{"compound": "Fe₄MoTa", "space_group": "No. 216", "method": "r²SCAN", "a [angstrom]": 6.822}
{"compound": "CaCrO₇P₂", "space_group": "No. 2", "system": "neutral oxygen vacancy (site 1 of 7), 44-atom cell", "method": "r²SCAN+rVV10", "remark": "not the ground state", "net μ_spin per cell [μ_B]": 16, "largest on-site spin moment [μ_B]": 3.305}
{"compound": "AlCGaTi₆", "space_group": "No. 216", "method": "rev-vdW-DF2", "remark": "doubtful: it includes the strain energy of another functional's geometry", "formation enthalpy [eV/atom]": -0.4}
{"compound": "Cl₂Se₂Zr", "space_group": "No. 12", "method": "TASK", "remark": "doubtful", "directionally averaged hole effective mass (harmonic mean) [m0]": 1.626}